Simulation summary

Formula	Symmetry	Case	Theory	Remark	Result
amorphous Ga-Zn oxide (Ga:Zn = 1:1)	-	O atom (neighbours Ga at 1.87 Å (which has 4 O), Ga at 1.88 Å (4 O), Ga at 2.03 Å (3 O); 2.61 Å from the defect) at an O vacancy holding one H (charge -1; as H on metal; the missing O was bonded to 2 Ga and 1 Zn; nearest metals Ga at 1.7 Å, Ga at 2.0 Å, Zn at 2.2 Å, Ga at 3.6 Å and Ga at 3.6 Å)	HSE06 ΔSCF on r2SCAN geometries	not checked against measurements; a learned potential made the glass; metals trap two of the electrons; without the cell's charged background, about 0.2 eV higher per unit of positive charge	ΔEB(O 1s) with respect to the pristine-film O average -0.14 eV
the gas-phase abstraction Cu(hfac)(cod) + H → Cu(cyclo[CH2CH2CHCHCH2CHCHCH])(hfac) + H2	-	cod: 1,5-cyclooctadiene, hfac: hexafluoroacetylacetonate	PW6B95-D3(BJ)//ωB97X-D3(BJ)	the same calculation in ωB97M-V missed its lab check on transition metals' reaction enthalpies	heat of reaction ΔH at 298 K -81.4 kJ mol⁻¹
aqueous cleavage of the Ge-O bond of GeH(GeH3)2-OH (a cluster model of germanium) by water	-	associative reaction in pure water with 3 more waters included explicitly	PBE0-D3(BJ)/SMD//B3LYP-D4	this method missed its lab check	largest free energy barrier at 25 °C measured from the reactants or any preceding minimum 98.2 kJ mol⁻¹; base-10 logarithm of the per-bond Eyring rate (s⁻¹) in neat water at 25 °C -4.4
Nb2N (diniobium nitride)	P-31m	Ti diffusion via vacancies, occupying the Nb lattice site, associated with a missing Nb atom	RPBE on r2SCAN geometries	the same calculation in r2SCAN missed its lab check	diffusion activation energy at constant vacancy concentration 3.01 eV
HfZrO4 (HZO)	Pc	C(O), O site, 2 Hf + 2 Zr neighbours at a mean 2.19 Å, net moment 0 μB at charge +4 and 1 μB at charge +3, metastable form at charge +4	r2SCAN	it has rearranged away from the named sites	generalised configuration coordinate offset ΔQ between the +4 and +3 charge states 2.91 amu^½ Å; maximum displacement of any atom between the q = +4 and q = +3 geometries 0.19 Å
wurtzite gallium nitride	P63mc	nearest-neighbor As(N)–Mn(Ga) pair, defect charge -1, electron spin 5/2, point symmetry close to C_3v	r2SCAN on HSE06 geometries	-	total spin-up minus spin-down population of the As atoms 0.06 electrons; total spin-up minus spin-down population of the Ga atoms 0.18 electrons; total spin-up minus spin-down population of the Mn atoms 4.35 electrons; total spin-up minus spin-down population of the N atoms 0.41 electrons
In-site W near the a-HfO2/a-In3GaZn2O8 interface	-	at a depth of 0.7 Å in amorphous In3GaZn2O8 from interface 2, 6-fold coordinated by O	HSE06	one site in one model; one charge is only metastable; the glass itself may hold the carrier; not converged with the cell's size	(+2/+1) charge transition level above the VBM of amorphous In3GaZn2O8 2.36 eV; depth of the (+2/+1) defect level below the conduction band edge of amorphous In3GaZn2O8 -0.09 eV; (+2/+1) charge transition level above the VBM of amorphous HfO2 2.35 eV; depth of the (+2/+1) defect level below the conduction band edge of amorphous HfO2 3.21 eV
a-InZnO (In:Zn = 2:1)	-	O atom (bonded to 3 In; 2.65 Å from the defect) at interstitial H (charge -1; as a hydroxyl; nearest metals In at 2.6 Å, In at 2.8 Å, In at 2.8 Å, In at 2.8 Å and In at 3.2 Å)	r2SCAN	not checked against measurements; a learned potential made the glass; it may ionize in a larger cell; metals trap two of the electrons, and in HSE06 such forms are almost never as stable as charge +1; includes a lasting rearrangement of the glass; without the cell's charged background, about 0.2 eV higher per unit of positive charge; with the core hole its sign may differ	initial-state ΔBE(O 1s) vs. the O mean in the defect-free film -0.24 eV; initial-state ΔBE(O 1s) vs. the same atom without the defect -0.37 eV
the fourth transition state in the aqueous cleavage of the B-O bond of B(OH)2-OSi(OH)3 (a cluster model of borosilicate glass) by water	-	2 further explicit waters, in pure water, associative path; at this point: B-O breaks and H transfer	ωB97M-V/SMD//B3LYP-D4	-	Wiberg bond order between the central B and the leaving O 0.55; partial charge on the central B from IAO population analysis 0.90 e; charge of the departing O atom in the intrinsic atomic orbital basis -0.86 e
diamond cubic silicon	Fd-3m	Be(Si), charge -1, spin 1/2, about Cs symmetry, nucleus: Si with 4 Si at 2.36 to 2.37 Å, 5.8 Å from the atom with the most spin	PBEsol on HSE06 geometries	probably depends on the cell's size; the isotropic part lacks core polarization	isotropic HFCC of ²⁹Si -6.38 MHz; silicon-29 dipolar hyperfine coupling constant (A∥ − A_iso)/2 -3.31 MHz
the gas-phase protolysis Ir(acac)3 + CH3OH → Ir(CH3O)(acac)2 + Hacac	-	Hacac: acetylacetone (enol), acac: acetylacetonate	ωB97X-D3(BJ)	-	entropy of activation at 298 K with respect to the free reactants (singlet channel, 1 bar standard state) -152.1 J/(mol K); zero-point energy of the singlet transition state relative to the separated reactants 0.9 kJ mol⁻¹
cubic SrTiO3 (Pm-3m) with a 6.25% W fraction on the Ti sublattice (1.0×10²¹ cm⁻³)	-	neutral dopants on a regular lattice, r2SCAN cell of the dopant-free crystal, SOC off	r2SCAN	not checked against measurements	doping-induced shift of the lowest sublevel of the split valence band edge -0.233 eV; share of the valence-band-edge spectral weight in the lowest split level 20 %; Ev(doped) − Ev(undoped) for the second-lowest sublevel of the split edge -0.082 eV; second-lowest-sublevel spectral weight of the split valence band edge Ev 79 %